Computed values

PBEsol on HSE06 geometries gives Oᵢ-Pt_Si in elemental silicon-I (charge +1, spin 1/2, about Cs symmetry, nucleus: Si with 4 Si at 2.35 to 2.36 Å, 5.84 Å from the atom with the most spin, mean of 2 alike) (remark: probably depends on the cell's size; the isotropic part lacks core polarization) an isotropic hyperfine constant a(²⁹Si) of -7.89 MHz and an anisotropic ²⁹Si hyperfine constant b (A∥ = a + 2b) of -2.75 MHz. DD-PBE0 on HSE06 geometries predicts that V_Si-V_C in 4H-carborundum (4H polytype, charge -1, spin 1/2, on the quasi-cubic site of C and the quasi-cubic site of Si, about Cs symmetry, nucleus: Si with 4 C at 1.81 to 1.91 Å, 3.67 Å from the atom with the most spin, mean of 2 alike) (remark: the isotropic part lacks core polarization) has an isotropic hyperfine constant a(²⁹Si) of 5.66 MHz and an anisotropic ²⁹Si hyperfine constant b (A∥ = a + 2b) of -0.18 MHz. r²SCAN on HSE06 geometries predicts that Fᵢ-N_O in α-quartz silicon(IV) oxide in P3₂21 (charge -1, spin 1/2, about C1 symmetry, nucleus: Si with 3 O at 1.66 to 1.72 Å, 1 F at 1.72 Å and 1 N at 1.73 Å, 1.73 Å from the atom with the most spin) (remark: the isotropic part lacks core polarization) has an isotropic hyperfine constant a(²⁹Si) of 35.4 MHz and an anisotropic ²⁹Si hyperfine constant b (A∥ = a + 2b) of -0.73 MHz. r²SCAN on HSE06 geometries gives the P_N defect in beta-trisilicon tetranitride (charge -1, spin 1/2, on the N site with 3 Si at a mean 1.74 Å, about C1 symmetry, nucleus: Si with 4 N at 1.73 to 1.75 Å, 3.16 Å from the atom with the most spin) (remark: this charge is never the stable one; the isotropic part lacks core polarization) an isotropic hyperfine constant a(²⁹Si) of -88.7 MHz and an anisotropic ²⁹Si hyperfine constant b (A∥ = a + 2b) of -3.74 MHz.